DFT results

r2SCAN run on HfTi₂ZnN (hafnium titanium zinc nitride) in P4/mmm, tetragonal finished: 2p orbital population per N atom (occupied states) = 4.1, occupied N 2p band center relative to the Fermi level = -5.62 eV
r²SCAN+rVV10 run on Rb₃K₄AgBr₈ (rubidium potassium silver bromide) in C2/m, monoclinic finished: 4p orbital population per Br atom (occupied states) = 5.8, barycentre of the filled part of the Br 4p band referenced to the valence band edge Ev = -1.27 eV
r2SCAN run on Sr2Pd3SnGe4 in P-4m2 finished: 4d orbital population per Pd atom (occupied states) = 9.3, occupied Pd 4d band center relative to the Fermi level = -3.40 eV, 5s orbital population per Sn atom (occupied states) = 1.3, occupied Sn 5s band center relative to the Fermi level = -7.95 eV, 5p orbital population per Sn atom (occupied states) = 2.6, occupied Sn 5p band center relative to the Fermi level = -4.03 eV
r²SCAN+rVV10 run on Ba4Bi2As in C2/m finished: 4s orbital population per As atom (occupied states) = 1.8, barycentre of the filled part of the As 4s band referenced to the valence band edge Ev = -9.61 eV, 4p orbital population per As atom (occupied states) = 4.9, barycentre of the filled part of the As 4p band referenced to the valence band edge Ev = -1.70 eV
r2SCAN run on LiURuO₆ (lithium uranium ruthenium oxide) in P3̄1c, trigonal finished: 2p orbital population per O atom (occupied states) = 4.7, barycentre of the filled part of the O 2p band referenced to the valence band edge Ev = -2.84 eV
r²SCAN+rVV10 run on (NH4)2TeBr6 in Fm-3m finished: 5p orbital population per Te atom (occupied states) = 2.4, barycentre of the filled part of the Te 5p band referenced to the valence band edge Ev = -4.59 eV, 4p orbital population per Br atom (occupied states) = 5.4, barycentre of the filled part of the Br 4p band referenced to the valence band edge Ev = -1.81 eV
r²SCAN+rVV10 run on CsInNbCl₆ (cesium indium niobium chloride) in C2/c, monoclinic finished: 3p orbital population per Cl atom (occupied states) = 5.4, barycentre of the filled part of the Cl 3p band referenced to the valence band edge Ev = -3.93 eV
r2SCAN run on K₂RuOs₃O₁₂ (potassium ruthenium osmium oxide) in C2, monoclinic finished: 3p orbital population per K atom (occupied states) = 6.0, occupied K 3p band center relative to the Fermi level = -13.55 eV, 4d orbital population per Ru atom (occupied states) = 5.7, occupied Ru 4d band center relative to the Fermi level = -4.17 eV, 5d orbital population per Os atom (occupied states) = 5.1, occupied Os 5d band center relative to the Fermi level = -5.32 eV
r2SCAN run on Rb2MnFeH6 in P-3m1 finished: 1s orbital population per H atom (occupied states) = 1.4, barycentre of the filled part of the H 1s band referenced to the valence band edge Ev = -4.07 eV
r2SCAN run on Ag-Zn-Bi compound Ag₆Zn₆Bi in Immm, orthorhombic finished: 4d orbital population per Ag atom (occupied states) = 9.9, occupied Ag 4d band center relative to the Fermi level = -5.13 eV, 3d orbital population per Zn atom (occupied states) = 10, occupied Zn 3d band center relative to the Fermi level = -7.81 eV, 6s orbital population per Bi atom (occupied states) = 2.0, occupied Bi 6s band center relative to the Fermi level = -11.08 eV
r2SCAN run on Mg-Pd-Zn-In compound MgPdZnIn in Pmmm, orthorhombic finished: 5p orbital population per In atom (occupied states) = 3.0, occupied In 5p band center relative to the Fermi level = -3.53 eV
r²SCAN+rVV10 run on In-Bi compound In₃Bi in I4/mmm, tetragonal finished: 5s orbital population per In atom (occupied states) = 1.4, occupied In 5s band center relative to the Fermi level = -4.45 eV, 5p orbital population per In atom (occupied states) = 1.6, occupied In 5p band center relative to the Fermi level = -3.77 eV, 6s orbital population per Bi atom (occupied states) = 1.8, occupied Bi 6s band center relative to the Fermi level = -10.61 eV
r²SCAN+rVV10 run on ordered Cs₀.₅Rb₁.₅TlBr₃ in C2/m, monoclinic finished: 5p orbital population per Cs atom (occupied states) = 6.0, barycentre of the filled part of the Cs 5p band referenced to the valence band edge Ev = -6.72 eV, 4p orbital population per Rb atom (occupied states) = 6.0, barycentre of the filled part of the Rb 4p band referenced to the valence band edge Ev = -9.33 eV, 6s orbital population per Tl atom (occupied states) = 2.0, barycentre of the filled part of the Tl 6s band referenced to the valence band edge Ev = -3.22 eV
r²SCAN+U run on Cs2 O14 Pu3 Se2 in P1̄, triclinic finished: 4p orbital population per Se atom (occupied states) = 2.1, barycentre of the filled part of the Se 4p band referenced to the valence band edge Ev = -4.88 eV, 2p orbital population per O atom (occupied states) = 4.5, barycentre of the filled part of the O 2p band referenced to the valence band edge Ev = -2.72 eV
r²SCAN+rVV10 run on Sr₃Hg₂Sb₄ (strontium mercury antimonide) in C2/m, monoclinic finished: 5d orbital population per Hg atom (occupied states) = 9.9, occupied Hg 5d band center relative to the Fermi level = -7.52 eV, 5s orbital population per Sb atom (occupied states) = 1.8, occupied Sb 5s band center relative to the Fermi level = -9.17 eV, 5p orbital population per Sb atom (occupied states) = 4.4, occupied Sb 5p band center relative to the Fermi level = -2.20 eV
r²SCAN+rVV10 run on Y6CuBr10 in P-1 finished: 4d orbital population per Y atom (occupied states) = 1.9, occupied Y 4d band center relative to the Fermi level = -3.28 eV, 3d orbital population per Cu atom (occupied states) = 9.5, occupied Cu 3d band center relative to the Fermi level = -4.02 eV, 4p orbital population per Br atom (occupied states) = 5.4, occupied Br 4p band center relative to the Fermi level = -5.58 eV
r²SCAN+U run on SmMn₂O₅ mullite finished: 5d orbital population per Sm atom (occupied states) = 1.2, barycentre of the filled part of the Sm 5d band referenced to the valence band edge Ev = -3.44 eV, 3d orbital population per Mn atom (occupied states) = 4.8, barycentre of the filled part of the Mn 3d band referenced to the valence band edge Ev = -3.71 eV, 2p orbital population per O atom (occupied states) = 5.0, barycentre of the filled part of the O 2p band referenced to the valence band edge Ev = -2.99 eV
r²SCAN+rVV10 run on CsRbGeSeS2 in C2/m finished: 5p orbital population per Cs atom (occupied states) = 6.0, barycentre of the filled part of the Cs 5p band referenced to the valence band edge Ev = -7.59 eV, 4p orbital population per Rb atom (occupied states) = 6.0, barycentre of the filled part of the Rb 4p band referenced to the valence band edge Ev = -10.15 eV, 4s orbital population per Ge atom (occupied states) = 1.2, barycentre of the filled part of the Ge 4s band referenced to the valence band edge Ev = -9.52 eV
r2SCAN run on V-Ag-Ga compound VAgGa in P4/nmm, tetragonal finished: 3d orbital population per V atom (occupied states) = 4.0, occupied V 3d band center relative to the Fermi level = -1.43 eV, 4d orbital population per Ag atom (occupied states) = 9.8, occupied Ag 4d band center relative to the Fermi level = -5.13 eV, 4s orbital population per Ga atom (occupied states) = 1.2, occupied Ga 4s band center relative to the Fermi level = -7.05 eV
r2SCAN run on Ca-Au-Sn compound Ca₂Au₃Sn in Fmmm, orthorhombic finished: 5d orbital population per Au atom (occupied states) = 9.8, occupied Au 5d band center relative to the Fermi level = -4.52 eV, 5s orbital population per Sn atom (occupied states) = 1.7, occupied Sn 5s band center relative to the Fermi level = -7.44 eV, 5p orbital population per Sn atom (occupied states) = 3.5, occupied Sn 5p band center relative to the Fermi level = -2.54 eV
r²SCAN+rVV10 run on C₁₃H₁₆O₄ in P1̄, triclinic finished: 2p orbital population per C atom (occupied states) = 2.7, barycentre of the filled part of the C 2p band referenced to the valence band edge Ev = -5.32 eV, 1s orbital population per H atom (occupied states) = 0.6, barycentre of the filled part of the H 1s band referenced to the valence band edge Ev = -5.65 eV, 2p orbital population per O atom (occupied states) = 4.4, barycentre of the filled part of the O 2p band referenced to the valence band edge Ev = -4.90 eV
r2SCAN run on Pd₂AgSb (palladium silver antimonide) in Fm3̄m, cubic finished: 4d orbital population per Pd atom (occupied states) = 9.4, occupied Pd 4d band center relative to the Fermi level = -2.94 eV, 4d orbital population per Ag atom (occupied states) = 9.8, occupied Ag 4d band center relative to the Fermi level = -4.74 eV, 5s orbital population per Sb atom (occupied states) = 1.7, occupied Sb 5s band center relative to the Fermi level = -9.81 eV
r2SCAN run on Na₃Mg₂RhO₆ (sodium magnesium rhodium oxide) in C2/m, monoclinic finished: 4d orbital population per Rh atom (occupied states) = 6.7, barycentre of the filled part of the Rh 4d band referenced to the valence band edge Ev = -4.18 eV, 2p orbital population per O atom (occupied states) = 5.2, barycentre of the filled part of the O 2p band referenced to the valence band edge Ev = -2.69 eV
r²SCAN+rVV10 run on Ba-Ag-Bi compound Ba₄AgBi₈ in Pmm2, orthorhombic finished: 6p orbital population per Bi atom (occupied states) = 3.8, occupied Bi 6p band center relative to the Fermi level = -2.21 eV